Calculated properties

| formula | space group | system | functional | result |
|---|---|---|---|---|
| AgInSnTe4 | I-4 | As_Te, 1/20 substitution | r²SCAN | a-axis length 6.270 Å; length of lattice vector c 12.31 Å; avg. dopant–NN distance (3 neighbors) 2.599 Å; volume change per atom -1.800 % |
| CuAlSTe | Cc | - | r²SCAN | a-axis length 8.004 Å; lattice parameter b 8.002 Å; length of lattice vector c 6.828 Å |
| In2Al3N5 | C2 | Zn_Al (site 1 of 2), 1/9 substitution | r²SCAN | a-axis length 10.31 Å; lattice parameter b 4.654 Å; length of lattice vector c 7.292 Å; avg. dopant–NN distance (4 neighbors) 2.022 Å; volume change per atom 1.010 % |
| Cu2GeSSe2 | Cm | Sb substituting for Ge, 1 in 5 | r²SCAN | a-axis length 6.727 Å; lattice parameter b 11.56 Å; length of lattice vector c 3.975 Å; avg. dopant–NN distance (4 neighbors) 2.655 Å; volume change per atom 1.651 % |
| Fe11Co | P-6m2 | - | r²SCAN | a-axis length 2.433 Å; length of lattice vector c 23.10 Å |
| Sb2AsS2 | C2/m | Zn_S (3-fold site), 8.33% Zn-doped | HSE06+D3 | a-axis length 10.96 Å; lattice parameter b 3.903 Å; length of lattice vector c 12.82 Å; avg. dopant–NN distance (3 neighbors) 2.744 Å; volume change per atom 2.028 % |
| AgAlSe2 | P-4m2 | Zn substituting for Ag, 1 in 8 | r²SCAN | a-axis length 3.995 Å; length of lattice vector c 6.195 Å; avg. dopant–NN distance (4 neighbors) 2.507 Å; volume change per atom 0.541 % |
| CdGa2O4 | P-42m | Ge substituting for Ga, 1 in 8 | r²SCAN | a-axis length 4.344 Å; length of lattice vector c 5.276 Å; avg. dopant–NN distance (4 neighbors) 1.778 Å; volume change per atom 1.230 % |